1. Ti2Al3Ag3 (Pm): DFT-r2SCAN (remark: doubtful: the cell and its end members may not have kept one structure) energy of mixing from TiAg3 and TiAl3 in the P63/mmc structure -54.31 meV/atom